- AlHg2AgTe4 (I-42m): the study of doping limits (r2SCAN+rVV10, against HSE06's band edges) n-type pinning energy below the CBM 0.13 eV, E_pin(p-type) − E_VBM 0.31 eV, lower of the n-type and p-type doping limits 0.13 eV
- MgLu2Se4 (Pnma): the study of doping limits (r2SCAN, against HSE06's band edges) n-type pinning energy below the CBM -0.03 eV